Computed values

Within DFT (PBEsol), Ga_Si in tetragonal Si2W [No. 139] (5.56% Ga substitution) (remark: doubtful) is found to have a density of states within about 0.4 eV of the Fermi energy of 0.169 states/eV per atom. Pt_Cu (site 2 of 2) in Cu3Ni3Sn2 [No. 25] (on 1 of 12 sublattice sites) was studied in DFT (PBEsol), where its density of states within about 0.4 eV of the Fermi energy equals 0.528 states/eV per atom. Within DFT (PBEsol), Al_Sn in ordered Sn0.25Si0.25Ge0.5 [No. 156] (on 1 of 9 sublattice sites) is found to have a density of states within about 0.4 eV of the Fermi energy of 0.108 states/eV per atom. Within DFT (PBEsol), Cr_Mo in ordered W0.6Mo0.4 [No. 139] (on 1 of 10 sublattice sites) is found to have a density of states within about 0.4 eV of the Fermi energy of 0.547 states/eV per atom. Mn substituting for Ni (site 2 of 2) in ThNi [Pnma] (1 in 16) was studied in r2SCAN+rVV10, where its density of states within about 0.4 eV of the Fermi energy equals 0.836 states/eV per atom. Within DFT (PBE), Se substituting for P in Al2NP [C222] (under +0.8% of biaxial strain in the (110) plane (on the ordered crystal's own axes), 1 in 8) is found to have a density of states within about 0.4 eV of the Fermi energy of 0.061 states/eV per atom. Within r2SCAN meta-GGA, Ag substituting for Pt (next to 2 Ge, 4 Pt and 4 Si) in Pt4GeSi3 [P21/m] (6.25% Ag) is found to have a density of states within about 0.4 eV of the Fermi energy of 0.264 states/eV per atom. Within DFT (PBEsol), AsHg2I [No. 160] is found to have a density of states within about 0.4 eV of the Fermi energy of 0.111 states/eV per atom. B_Si (next to 4 C) in C3GeSi4 [No. 6] (on 1 of 16 sublattice sites) was studied in DFT (PBEsol), where its density of states within about 0.4 eV of the Fermi energy equals 0.091 states/eV per atom. Within DFT (PBEsol), Sc_Nb in CNb2P MAX phase (on 1 of 16 sublattice sites) is found to have a density of states within about 0.4 eV of the Fermi energy of 0.308 states/eV per atom. CoMnNiPd [No. 47] was studied in DFT (PBE), where its density of states within about 0.4 eV of the Fermi energy equals 1.150 states/eV per atom, its electron spin polarization in an energy window around EF equals -27.52 %, its G_Hill equals 72.83 GPa, its isotropic Young's modulus in the Voigt–Reuss–Hill (VRH) scheme equals 188.3 GPa and its largest local spin magnetic moment μ_spin equals 3.355 μ_B. pyrite-type O2Ru was studied in r2SCAN meta-GGA, where its density of states within about 0.4 eV of the Fermi energy equals 0.465 states/eV per atom. covellite CuS was studied in PBE+D4, where its density of states within about 0.4 eV of the Fermi energy equals 0.306 states/eV per atom. Cl_O in CuO [No. 131] (25% Cl doping, +1% biaxial strain in the (001) plane) was studied in r2SCAN+D4, where its density of states within about 0.4 eV of the Fermi energy equals 0.605 states/eV per atom. Ti4Ga3Al [Pmmm] was studied in DFT (PBE), where its density of states within about 0.4 eV of the Fermi energy equals 0.739 states/eV per atom. ordered Hf0.75Zr0.25N [No. 221] was studied in DFT (PBE), where its density of states within about 0.4 eV of the Fermi energy equals 0.276 states/eV per atom. Within DFT (PBE), Ti_Ni in MnP-type NiSi (on 1 of 16 sublattice sites) is found to have a density of states within about 0.4 eV of the Fermi energy of 0.385 states/eV per atom. F_O in Ni3O4 [No. 141] (on 1 of 16 sublattice sites) was studied in DFT (PBEsol) (remark: doubtful), where its density of states within about 0.4 eV of the Fermi energy equals 0.514 states/eV per atom, its electron spin polarization in an energy window around EF equals 73.73 %, its total spin magnetic moment of the cell equals 0.993 μ_B and its largest local spin magnetic moment μ_spin equals 1.126 μ_B. Within DFT (PBE), CGe3 [No. 156] is found to have a density of states within about 0.4 eV of the Fermi energy of 0.141 states/eV per atom. CuNiTiZn [No. 99] was studied in MS2, where its density of states within about 0.4 eV of the Fermi energy equals 0.699 states/eV per atom. Al11GaMo3Ti3 [No. 8] (near pair) was studied in r2SCAN meta-GGA (remark: doubtful: the cells may differ in a second way, such as a distortion that only some of them made, so their differences needn't come from the stated change), where its density of states within about 0.4 eV of the Fermi energy equals 0.567 states/eV per atom. MgSiTe3 [No. 160] was studied in r2SCAN meta-GGA, where its density of states within about 0.4 eV of the Fermi energy equals 0.473 states/eV per atom. Within WC, La substituting for Y in YRh2 [Fd-3m] (25% La) is found to have a density of states within about 0.4 eV of the Fermi energy of 0.686 states/eV per atom. Within DFT (PBEsol), HfN6Ti4Zr [No. 12] is found to have a density of states within about 0.4 eV of the Fermi energy of 0.372 states/eV per atom.